When half-Heusler MgAuSn (space group F-43m) is calculated with SevenNet-l3i5 (machine-learned potential), the energy of formation is -0.45 eV per atom.